DFT results

| crystal | symmetry | case | method | result |
|---|---|---|---|---|
| triclinic F2O7Te2V2 | No. 2 | at a temperature of 300 K | r2SCAN+U+rVV10 | lattice thermal conductivity along the a axis 3.1 W/(m K); b-axis lattice thermal conductivity 1.4 W/(m K); phonon thermal conductivity parallel to c 3.2 W/(m K) |
| orthorhombic CoCuNiSe4 | No. 74 | - | r2SCAN + spin-orbit coupling | magneto-crystalline anisotropy energy density K_MCA 0.018 MJ/m³; MCA energy 0.014 meV per magnetic atom |